DFT results

When ScAuS2 (P3m1) is calculated with RPA@r2SCAN, the formation energy is -1.3 eV/atom.
When Sc2Si3Ge (R-3m) is calculated with HISS, the calculated band gap is 0.0 eV.
When InAl4SbAs4 (Imm2) (+1% (001) biaxial strain) is calculated with r2SCAN, the lowest optical phonon at the zone centre (negative if imaginary) is 55.30 cm⁻¹, the mean electronic relative permittivity is 9.414 and the long-wavelength refractive index (mean over directions) is 3.068.
When CuCd2AlS4 (I-4) is calculated with PBEsol, the formation energy is -0.7 eV/atom.
When TiMoSi2 (C2/m) is calculated with PBEsol, the volume is 14 Å³/atom.
When RuAgZn2 (P4/mmm) (cell parameters taken from RuCuZn2) is calculated with HSE06 (remark: doubtful), the mean Fermi velocity is 6.463 10⁵ m/s.
When TaN (Pm-3m) is calculated with PBEsol, the Poisson's ratio (Hill average) is 0.382, the longitudinal speed of sound in a polycrystal is 5.548 km/s, the transverse speed of sound in a polycrystal is 2.424 km/s and the elastic Debye temperature is 351.3 K.
When CdSnP2 chalcopyrite is calculated with HSE03, the calculated band gap is 1.0 eV. Experimentally, it has a band gap of 1.16 eV (chalcopyrite).